Calculated properties

RuCu3 [Pmmm, no. 47] by r2SCAN -> energy of formation 0.22 eV per atom
Sc3RuLiAg [I4/mmm, no. 139] by r2SCAN+rVV10 -> energy of formation -0.32 eV per atom
Ta3NbAs4Se4 [Pm, no. 6] by PBEsol -> elastic Debye temperature 306.7 K
Al2PBi [I-42d, no. 122], +3% strain along [001], no Poisson relaxation by HSE06 -> calculated band gap 1.60 eV
AlB3P2Sb2 [Cmm2, no. 35] by r2SCAN -> bulk modulus 105 GPa
GaBiO4 [Cmmm], +4.5% shear strain between [100] and [001] by LDA (remark: doubtful) -> lowest optical phonon at the zone centre (negative if imaginary) 19.99 cm⁻¹
Pt2Cu3Ni3 [Fmmm, no. 69] by rev-vdW-DF2 -> net moment 0.12 μB per atom
CdHg3Se2Te2 [Cmm2, no. 35] by PBEsol -> volume 31.6 Å³ per atom
SiS2 (silicon disulfide) [Pna21, no. 33], +1.5% biaxial strain parallel to (001) by SCAN+rVV10 -> calculated band gap 3.47 eV
ordered Si0.5Ge0.5 [P4322, no. 95], uniaxial [001] strain of +1.2% by HSE06 -> calculated band gap 1.01 eV [observed: Si0.5Ge0.5 (alloy, amorphous): optical gap = 1.45 eV (film, hydrogenated a-Si,Ge:H, about 50 at.% Ge, glow discharge, Tauc plot)]
Nb2OsNiSn2 [I-42d] by PBEsol -> elastic constant C33 269.2 GPa, elastic constant C44 73.07 GPa, Poisson's ratio (Hill average) 0.310, longitudinal speed of sound in a polycrystal 5.188 km/s, transverse speed of sound in a polycrystal 2.723 km/s, elastic Debye temperature 342.2 K
Pb2TeSe6 [C2/m] by r2SCAN (remark: doubtful) -> density of states within about 0.4 eV of the Fermi level 0.225 states/eV per atom